Formula	Space group	System	Theory	Result
Ge2NbTaTi2	P-4m2	on the lattice of Sc2TaNbGe2	DFT-r2SCAN	average distance from each atom to its closest neighbor 2.737 Å; average distance from the Ti site to its 5 nearest neighbors 2.812 Å
Cu4NbRu	F-43m	-	DFT-r2SCAN	E_form 0.0 eV/atom